monoclinic BaSc2F8 in C2/m was studied in r²SCAN, where its Froehlich coupling parameter of the electron polaron equals 12.7 and its mean energy of the longitudinal polar phonons equals 58 meV.

Within r²SCAN, PrY3S6 in P21/m is found to have a Froehlich coupling parameter of the electron polaron of 1.55, a conduction-band polaron binding energy of 62 meV, a polaron effective mass m*_p (electron) of 1.0 m₀, a Fröhlich polaron coupling constant for holes of 1.65, a polaron binding energy for holes of 66 meV and a hole polaron effective mass of 1.1 m₀.

rhombohedral AgRhS2 in R-3m was studied in r²SCAN, where its Froehlich coupling parameter of the electron polaron equals 0.017, its conduction-band polaron binding energy equals 0.64 meV, its polaron effective mass m*_p (electron) equals 0.30 m₀, its Fröhlich polaron coupling constant for holes equals 0.035, its polaron binding energy for holes equals 1.3 meV and its mean energy of the longitudinal polar phonons equals 36 meV.

TiSnO4 in Cm was studied in r²SCAN, where its Froehlich coupling parameter of the electron polaron equals 2.69, its conduction-band polaron binding energy equals 215 meV, its polaron effective mass m*_p (electron) equals 2.4 m₀, its Fröhlich polaron coupling constant for holes equals 2.89, its polaron binding energy for holes equals 232 meV and its hole polaron effective mass equals 3.1 m₀.